DFT results

crystal  space group  system  functional  spin population summed over all B atoms [electrons]  spin population summed over all C atoms [electrons]  spin population summed over all N atoms [electrons]
BN  F-43m  C on N's site, charge 0, spin 1/2, about C3v symmetry  DD-PBE0 on HSE06 geometries  0.22  0.37  0.41